Fe$_2$Pd$_8$Ag (C2/m, No. 12) was studied in r²SCAN+SOC, where its Fe orbital magnetic moment (spin quantization axis along b) equals 0.059 Bohr magnetons and its orbital moment of Fe with magnetisation in the [0.30 0 1] direction equals 0.059 Bohr magnetons.
Within r²SCAN+SOC, Mn2Ni9Ir (P4/mmm) is found to have an orbital moment of Mn for c-axis magnetisation of 0.014 Bohr magnetons, an orbital moment of Ir for c-axis magnetisation of 0.178 Bohr magnetons, an orbital moment μ$_L$ of Mn for spins parallel to the a axis of 0.015 Bohr magnetons and an orbital moment μ$_L$ of Ir for spins parallel to the a axis of 0.201 Bohr magnetons.
A neutral Zn vacancy in Cu2ZnIn2S5 (Cm) (Zn-rich) was studied in r2SCAN (remark: ends as Cu on Zn's site beside a vacancy of Cu), where its change in total magnetization equals 0.0 Bohr magnetons.
Fe2NiPt (Pmmm) was studied in r2SCAN, where its main component V$_{zz}$ of the EFG tensor at Pt equals 11.0 ×10²¹ V/m² and its EFG asymmetry parameter η at the Pt site equals 0.94.
Within HSE06+SOC, LaAuSb2 (P4/nmm) is found to have an intrinsic a-axis thermopower at 300 K of -13 μV/K, an intrinsic a-axis thermopower at 600 K of -23 μV/K, an intrinsic a-axis thermopower at 900 K of -28 μV/K and an undoped c-axis Seebeck coefficient at 300 K of 16 μV/K.
TaVRhPt (Pmmm, No. 47) was studied in r2SCAN, where its main component V$_{zz}$ of the EFG tensor at Ta equals -4.27 ×10²¹ V/m², its EFG asymmetry parameter η at the Ta site equals 0.53, its Ta NQCC (absolute value) equals 327 MHz, its highest Ta NQR frequency equals 68.0 MHz and its EFG asymmetry parameter η at the V site equals 0.12.
CuInHfS$_3$ (Cmcm, No. 63) was studied in GW (G0W0 from r²SCAN), where its calculated bandgap equals 1.72 eV.
Cr2IrB2 (Immm) was studied in r²SCAN+SOC, where its orbital moment μ$_L$ of Ir for spins parallel to the a axis equals 0.024 Bohr magnetons and its Cr orbital magnetic moment (spin quantization axis along b) equals 0.015 Bohr magnetons.
Within r2SCAN, Ca$_2$H$_3$Br (P$\bar{3}$m1, No. 164) (300 K) is found to have a percent of heat-carrying phonon scattering due to four-phonon processes of 25 and a tunnelling contribution as a percentage of thermal conductivity of 15.
β-AgI (P63mc) (on the r2SCAN+rVV10 structure) was studied in G0W0 from PBE, where its calculated E$_g$^dir equals 2.87 eV. In experiments on AgI (P63mc), the band gap is 2.8 eV (wurtzite, 300 K).
CB electrons in BaCeO$_3$ (Imma, No. 74) was studied in HSE06+SOC (remark: The electrons are so heavy that they may hop rather than move in bands, which the calculation assumes), where its thermoelectric power (TEP) at 900 K with doping of 1e+18 per cubic centimetre equals -890 μV/K, its thermoelectric power (TEP) at 900 K with doping of 1e+19 per cubic centimetre equals -692 μV/K, its thermoelectric power (TEP) at 900 K with doping of 1e+20 per cubic centimetre equals -493 μV/K and its thermoelectric power (TEP) at 900 K with doping of 1e+21 per cubic centimetre equals -295 μV/K.
Within r²SCAN+rVV10, CsTlHgTe$_2$ (P2/c, No. 13) is found to have a main component V$_{zz}$ of the EFG tensor at Hg of -57.5 ×10²¹ V/m², an EFG asymmetry parameter η at the Hg site of 0.06, a Hg NQCC (absolute value) of 538 MHz and a highest Hg NQR frequency of 269 MHz.